Calculated properties

Within r2SCAN meta-GGA, the complex formed by In-site Ga and O-site C in bixbyite diindium trioxide (in its lowest form at each charge) (remark: the supercell may bias an open shell's anisotropy; not checked against measurements) is found to have a biaxial strain coefficient of the defect formation energy ((001) plane, tensile positive), lowest value over all orientations, charge state +3, Fermi energy at the valence-band edge of -261 meV/%, a max. slope of formation energy vs. (001) biaxial tensile strain across orientational variants of the defect, q = +3, EF = VBM of -55 meV/%, a strain sensitivity of the defect formation energy under [110] uniaxial tensile stress, signed minimum over orientations (q = +3, Fermi level at VBM) of -122 meV/% and a strain coefficient of the formation energy (tension positive) for uniaxial loading along [110] with free lateral relaxation, most positive over orientations, charge +3, Fermi level at EV of 11 meV/%.